Calculated properties

## F in place of one Si atom in the top plane of the Mo/Si-terminated tetragonal MoSi2(110) surface, F relaxes off the site
r2SCAN+rVV10 on rescaled rev-vdW-DF2 geometries results
remark: the same calculation in rev-vdW-DF2 missed its lab check on pure metals
substitution energy of F for Si (F referenced to gas-phase HF minus ½ H₂, Si to solid Si): -0.01 eV
E_seg (vs. equivalent site 4.5 Å deep, negative when this site is preferred): -3.48 eV